Computed values

With r²SCAN, we obtain for Ba4Zn (I4/mmm) a bulk modulus of 11 GPa.